Computed values

Formula & Case & Theory & Remark & Band composition (share of the assigned motion) [%] \\
\hline
alpha-cristobalite SiO$_{2}$ (101) surface carrying 4.9 × 10¹⁴ single silanols/cm² & band of the La-O stretch of OH bonded to La (one mode per cell) at the reacting site after the step La-O-H* + HfCl4 → La-O-HfCl3* + HCl (earlier: LaCp3 binds at O-H and loses Cp as CpH, then H2O replaces the grafted group's Cp with OH, releasing CpH (twice)), A$_{cell}$ = 1.6 nm² & r2SCAN+rVV10 & the product may have lower forms; less sure, as it couples to atoms that were held & 72 \\